DFT results

According to GGA-PBEsol, a neutral Nb vacancy (Vac_Nb) in NbVF6 (Fm-3m) (32-atom simulation cell) (remark: not the ground state) has a density of states within about 0.4 eV of the Fermi energy of 0.648 states/eV per atom, a spin polarization near the Fermi level of 17.55 %, a total magnetic moment per cell of 7.168 μ_B and a maximum local spin moment of 2.025 μ_B. At the optPBE-vdW level, SnBi2Sb (C2/m) shows a density of states within about 0.4 eV of the Fermi energy of 0.582 states/eV per atom. According to r2SCAN+D3(BJ), a B dopant on a C site (B_C) in MgZr3C2 (P63/mmc) (1 out of 12) has a density of states within about 0.4 eV of the Fermi energy of 0.535 states/eV per atom. At the HISS level, a Sn dopant on a Mg site (Sn_Mg) (site 2 of 3) in BaCa2Mg9 (C2/m) (1 out of 27) shows a density of states within about 0.4 eV of the Fermi energy of 0.479 states/eV per atom. According to AM05, Ti5Ge3 (P63/mcm) has a density of states within about 0.4 eV of the Fermi energy of 0.758 states/eV per atom. According to GGA-PBEsol, a neutral As vacancy (V_As) in GaAl3N3As (P3m1) (32-atom simulation cell) has a density of states within about 0.4 eV of the Fermi energy of 0.133 states/eV per atom. According to r2SCAN+rVV10, Y5Ge3O (P63/mcm) has a density of states within about 0.4 eV of the Fermi energy of 0.379 states/eV per atom. At the GGA-PBEsol level, B19 WIr (Pmma) shows a density of states within about 0.4 eV of the Fermi energy of 0.625 states/eV per atom. According to r2SCAN-L, a Ta dopant on an Al site (Ta_Al) (site 2 of 2) in D022 vanadium trialuminide (1 out of 27) has a density of states within about 0.4 eV of the Fermi energy of 0.381 states/eV per atom. At the r²SCAN level, a neutral Ca vacancy (V_Ca) (site 1 of 2) in ordered Ca4As2.5P0.5 (I-4) (28-atom simulation cell) shows a density of states within about 0.4 eV of the Fermi energy of 0.485 states/eV per atom. At the r²SCAN level, a Cr dopant on a Mn site (Cr_Mn) in MnCo2Ge (Fm-3m) (with 25% chromium) shows a density of states within about 0.4 eV of the Fermi energy of 0.371 states/eV per atom, a spin polarization near the Fermi level of 74.14 %, a total magnetic moment per cell of 19.02 μ_B and a maximum local spin moment of 3.265 μ_B. According to SG4, a neutral Ni vacancy (V_Ni) in YNiCu (Pmma) (24-atom simulation cell) has a density of states within about 0.4 eV of the Fermi energy of 0.653 states/eV per atom.